According to DFT-LDA, NbNiGe in F-43m (on the lattice of NbNiSn) has an electronic DOS in a window of about ±0.2 eV centered on the Fermi energy of 1.176 states/eV per atom, an avg. Fermi velocity v<sub>F</sub> of 2.538 10⁵ m/s and a maximum local spin moment of 0.000 Bohr magnetons.